compound & space group & case & method & result \\
\hline
GeSb2Se2Te2 & - & sheet, -1.5% biaxial strain in its plane & PBE & hole eff. mass (directional harmonic avg.) 0.378 m₀ \\
Ru₃NiGeSi₃ & Pm, #6 & - & SevenNet-l3i5 (machine-learned potential) & minimum optical phonon frequency ω_min at the Γ point (imaginary modes negative) 103.6 1/cm \\